DFT results

According to r2SCAN+U, lithium nickel fluoride (LiNiF4) in I4_1md has a heat of formation of -2.33 eV per atom.
At the DFT (r2SCAN) level, LiLuO2 in I41/amd shows a heat of formation of -3.16 eV per atom.